1. wurtzite GaN [P63mc], Cd on Ga's site next to a vacancy of N, charge +2: r²SCAN Bader charge on a single Ga atom at 3.8 Å from the defect centre 1.62 e, avg. Bader charge (2 Ga sites, 4.0 Å from defect center) 1.62 e, avg. Bader charge (2 N sites, 4.0 Å from defect center) -1.59 e
2. GaAs (gallium arsenide), pair made of H at an interstitial site and As-site S, charge 0, atom: Ga with 1 H at 1.61 Å and 3 As at 2.42 Å, 1.6 Å from the defect: r²SCAN net Bader charge on Ga in the ground state 0.73 e, change in Ga Bader charge relative to the perfect crystal 0.06 e